First-principles data

interstitial O near the interface of SiO2 on Si3N4, 3.0 Å into the amorphous SiO2 from interface 1, bonded to 2 Si at charge 0, bonded to 2 Si at charge -2 by r²SCAN (remark: one site in one model; the defect moves or rebonds away from this site; not converged with the cell's size; the same calculation in HSE06 missed its lab check) => E_t − E_v (0/-2), a-Si3N4 0.92 eV
N vacancy in the vicinity of the a-Si3N4/a-Al2O3 interface, interface 2, depth 1.8 Å into a-Si3N4, 3 silicon neighbors by r²SCAN (remark: one site in one model; the glass itself may hold the carrier; the same calculation in HSE06 missed its lab check) => E_t − E_v (+3/+1), a-Si3N4 0.29 eV
interstitial hydrogen near the interface between Si3N4 and Si(111), 0.1 Å deep in the amorphous Si3N4 measured from interface #2, number of bonds: 1 to N for charge +1 e, 1 to Si for charge -1 e by HSE06 (remark: one site in one model; this method missed its lab check) => E_t − E_v (0/-1), a-Si3N4 1.98 eV, separation between the amorphous Si3N4 conduction-band edge and the 0/-1 trap level, E_C − E_t 2.46 eV